According to LAK ΔSCF on r2SCAN geometries, the nearest metal to an H on metal at interstitial H (charge -1) in amorphous InGaZnO₄ generated with a cooling rate of 3 K/ps (remark: not checked against measurements; a learned potential made the glass; most sites include a lasting rearrangement of the glass; most sites probably have a lower form) has a scatter (1σ) of the core-level In 3d binding-energy shift (over 8 sites where that is In) of 0.30 eV.